Simulation summary

r2SCAN run on dihafnium sulfide(0001) surface [P63/mmc], top layer a half layer of S, then Hf finished: direction-averaged surface stress (tensile positive) = 1.3 N/m
r2SCAN run on Ba5Mo2N7 [P-1], (111) surface, ending in Ba over Ba, N, N, N, 2 Ba, BaN, N, N and Mo (remark: The ionisation energy lies outside the usual range, so it may be wrong) finished: direction-averaged surface stress (tensile positive) = 0.6 N/m
r2SCAN run on Ir3B2(011) surface [Imma], top layer a half layer of Ir, then IrB finished: direction-averaged surface stress (tensile positive) = 3.3 N/m
r2SCAN run on ε-SnCu3(001) surface [Pmmn], top layer Sn, then Cu finished: direction-averaged surface stress (tensile positive) = 2.6 N/m
r2SCAN run on Mn3B4(011) surface [Immm], top layer a half layer of Mn, then Mn and B finished: direction-averaged surface stress (tensile positive) = 0.2 N/m
r2SCAN run on IrBaP(110) surface [P213], top layer Ba, then IrBaP finished: direction-averaged surface stress (tensile positive) = 0.8 N/m
r2SCAN+rVV10 run on InSiSe3(20-1) surface [C2/m], top layer Se, then Se and In finished: direction-averaged surface stress (tensile positive) = -0.1 N/m
r2SCAN run on Ga2Fe5Si(001) surface [I4/mmm], top layer Ga, then 2 Fe finished: direction-averaged surface stress (tensile positive) = 1.7 N/m
r2SCAN run on Ca19Ag8N7 [Fm-3m], (100) surface, ending in Ag4N over 5 Ca finished: direction-averaged surface stress (tensile positive) = 0.4 N/m
r2SCAN run on TaGa3 [I4/mmm], (101) surface, ending in half a plane of Ga over Ga and Ta finished: direction-averaged surface stress (tensile positive) = 2.2 N/m
r2SCAN run on Fe4ZrP2(100) surface [P42/mnm], top layer P, then Fe finished: direction-averaged surface stress (tensile positive) = 0.7 N/m
r2SCAN+rVV10 run on BaSrMnSe3 [Pnma], (101) surface, ending in Sr over 2 Se and BaSe finished: direction-averaged surface stress (tensile positive) = -0.4 N/m
r2SCAN+rVV10 run on Y2CaTe2Se2(111) surface [P2/m], top layer Se, then CaY2Te2 finished: direction-averaged surface stress (tensile positive) = 0.6 N/m
r2SCAN run on SnMnSb(001) surface [Fmmm], top layer a half layer of Sn, then Sb finished: direction-averaged surface stress (tensile positive) = 1.1 N/m
r2SCAN run on NiWP2(0001) surface [P63/mmc], top layer a half layer of Ni, then P finished: direction-averaged surface stress (tensile positive) = 2.9 N/m
r2SCAN run on A15 niobium stannide(100) surface, top layer a half layer of Nb, then Nb2Sn finished: direction-averaged surface stress (tensile positive) = 2.5 N/m